Compound & Symmetry & System & Method & Remark & Result \\
\hline
MgTaN2 & R-3m & - & LDA & - & DOS near EF (about ±0.2 eV) 0.265 states/eV per atom; average Fermi velocity 6.629 10⁵ m/s \\
CsCdSbCl6 & P312 & - & v2-sregTM & - & calculated band gap Eg 3.6 eV \\
antifluorite dimagnesium carbide & - & (110) plane strained biaxially by +0.75% & LDA & - & calculated minimum direct band gap 1.688 eV \\
Zr2NiSi2 & Immm & - & r2SCAN+rVV10 & - & DOS near EF (about ±0.2 eV) 0.636 states/eV per atom \\
AgPCO & P21/m & - & HSE06+D3 & - & calculated band gap Eg 3.0 eV \\
Zr4B2TeSe & P-6m2 & - & PBEsol & - & calculated band gap Eg 0.0 eV \\
CdZnSn2O6 & R3 & - & PBEsol & - & effective mass of electrons 0.18 mₑ \\
In3GaP3As & R3m & - & SevenNet-0 (machine-learned potential) & - & minimum optical phonon frequency ω_min at the Γ point (imaginary modes negative) 36.15 cm-1 \\
TlCu2InCl6 & R-3 & under an applied pressure of 1 GPa & GW (G0W0@HSE06) & - & calculated band gap Eg 3.6 eV \\
Ta2MoCN2 & Ama2 & - & PBEsol+DMFT & - & long-time d-shell moment in the paramagnet (maximum over sites) 0.000 Bohr magnetons; largest instantaneous d-shell moment m_inst 1.685 Bohr magnetons; effective mass enhancement 1.058 \\
BaSr2Ga3Sn3H3 & R3 & - & PBEsol & - & calculated minimum direct band gap 0.499 eV \\
kesterite-type CZTS & - & - & DD-r2SCANH & - & calculated band gap Eg 1.2 eV \\
WCo3Si4 & R3 & - & r2SCAN & without LO-TO splitting & highest optical phonon frequency at Γ 452 cm-1 \\
Hf3ZrTi2Au3Cu3 & Cmm2 & - & CHGNet 0.3.0 (machine-learned potential) & - & V/N 18 A^3/atom \\
dicobalt carbide & Pnnm & +2.4% [100] uniaxial strain, lateral dimensions fixed & r2SCAN & without LO-TO splitting & highest optical phonon frequency at Γ 672 cm-1 \\
Al5N2PAs2 & R3m & under an applied pressure of 2 GPa & PBEsol & - & calculated band gap Eg 0.0 eV \\
Ba2CaB2Se4S2 & P-1 & - & SevenNet-l3i5+D3(BJ) (machine-learned potential) & - & bulk modulus K 35 GPa \\
ZrCu2Ga & Fm-3m & -2.25% uniaxial strain along [111] & r2SCAN & - & V/N 15 A^3/atom \\
Ba4Au2AsP & P2/m & - & PBEsol & - & minimum optical phonon frequency ω_min at the Γ point (imaginary modes negative) 22.83 cm-1 \\
TiAs & P-6m2 & -1% biaxial strain in the (0001) plane & PBEsol & without LO-TO splitting & highest optical phonon frequency at Γ 289 cm-1 \\
PtGe2 & Fm-3m & - & WC & without LO-TO splitting & highest optical phonon frequency at Γ 170 cm-1 \\
TaAu & Pmma & - & r2SCAN+SOC & - & E_f 0.0 eV per atom \\
GaAl3P2Bi2 & R3m & - & r2SCAN+SOC & - & V/N 26 A^3/atom \\
HfCo2Cu & P4/mmm & - & PBEsol & without LO-TO splitting & highest optical phonon frequency at Γ 253 cm-1 \\